Simulation summary

## MoHgLiF6 in P-31c, No. 163
r2SCAN+U results
total magnetic moment per atom: 0.00 μB per atom

## IrW2C in P-6m2, No. 187
PBE results
total magnetic moment per atom: 0.00 μB per atom

## Al2Au2Th in P4/nmm, No. 129
r2SCAN results
total magnetic moment per atom: 0.00 μB per atom

## Ag6Si2O7 in P2/c
r2SCAN results
total magnetic moment per atom: 0.00 μB per atom

## Na2InGaTe4 in I-42m
HSEsol results
total magnetic moment per atom: 0.00 μB per atom

## Rb2MoO4 in C2/m
PBE results
total magnetic moment per atom: 0.00 μB per atom

## Re3Te2S2Cl in P-1, No. 2
r2SCAN+rVV10 results
total magnetic moment per atom: 0.00 μB per atom

## NaGd2F7 in C2/m
PBE results
total magnetic moment per atom: 0.00 μB per atom

## PtICl in P-1
r2SCAN+rVV10 results
total magnetic moment per atom: 0.00 μB per atom

## PdCuLiI6 in R3, No. 146
r2SCAN+rVV10 results
total magnetic moment per atom: 0.00 μB per atom

## BiRaO3 in Imma, No. 74
r2SCAN results
total magnetic moment per atom: 0.00 μB per atom

## NbHf2O6Br in Ama2, No. 40
r2SCAN+rVV10 results
total magnetic moment per atom: 0.00 μB per atom

## Hf3Zr2PtSb3 in P63/mcm
r2SCAN+rVV10 results
total magnetic moment per atom: 0.00 μB per atom

## LiMn2O4 in Fd-3m
PBE results
total magnetic moment per atom: 0.71 μB per atom

## layered perovskite MgK2F4
HSE06 results
total magnetic moment per atom: 0.00 μB per atom

## Al3TlSe5 in R3m, No. 160
HSEsol results
total magnetic moment per atom: 0.00 μB per atom